Formula  Symmetry  System  Functional  Remark  Result
magnesium molybdenum oxide Mg$_3$Mo$_2$O$_9$  #11  -  DFT-r2SCAN  -  net spin moment 0.0 μ_B/atom
niobium molybdenum boride NbMoB  #63  (151) facet  DFT-r2SCAN  -  vacuum work function 3.9 eV
actinium tin oxide AcSnO  #129  -  rev-vdW-DF2  -  mean atomic volume 25 Å^3/atom
HfRh3B  Pm-3m  -  DFT-r2SCAN  -  elongation of the Wulff shape 1; flatness of the Wulff polyhedron 1; mean specific surface energy of the Wulff polyhedron 2.309 J m⁻²; formation energy of a 5 nm nanoparticle -0.576 eV/atom; sphericity of the Wulff shape 0.98
Sc$_5$SeS$_4$  #166  -  r²SCAN+rVV10  -  ρ 3.98 g/cm^3; energy relative to the most stable decomposition products 33 meV atom⁻¹; E$_{coh}$ 5.70 eV/atom; density of states at the Fermi energy 0.57 per eV per atom
SnSiTe$_3$  #162  -  r²SCAN+rVV10  -  mean atomic volume 31 Å^3/atom
Sm8Pd7CuSb16  I-4m2  no spin  DFT-r2SCAN  -  mean atomic volume 24 Å^3/atom
thallium lanthanum oxide Tl$_3$LaO$_6$  #206  (111) facet  DFT-r2SCAN  -  ionisation energy 5.9 eV
ZnNi$_{15}$Si$_8$O$_{32}$  #12  -  r²SCAN+U  -  formation energy from the elements -2.1 eV/atom
silver mercury gallium sulfide AgHg$_2$GaS$_4$  #82  -  DD-r²SCANH with spin-orbit coupling  -  offset of the lowest direct gap above the band gap computed with DD-r²SCANH 0.00 eV
aluminum arsenide AlAs  -  -  DD-RSH-CAM with spin-orbit coupling  -  calculated E$_g$^dir − E$_g$ (DD-RSH-CAM) 0.86 eV
dysprosium manganese oxide DyMnO$_3$  #185  -  DFT-r2SCAN  4f moments left out; the magnetic order is undecided  net spin moment 0.3 μ_B/atom
zirconium lead carbide Zr$_2$PbC  #194  -  DFT-PBEsol  -  surface energy for the energetically favored orientation and termination 1.05 J m⁻²; Φ (lowest-energy face, lowest-energy termination) 4.76 eV
aluminum bismuth arsenide Al$_8$BiAs$_7$  #216  -  r²SCAN+rVV10  -  net spin moment 0.0 μ_B/atom
yttrium gallium sulfide Y$_6$GaS$_4$  #63  (001) facet  DFT-PBEsol  -  vacuum work function 3.4 eV
magnesium mercury sulfide MgHg$_4$S$_5$  #119  H interstitial  r²SCAN+rVV10, against HSE06's band edges  -  E$_f$(H_i⁺, E$_F$ = E$_{VBM}$) 0.08 eV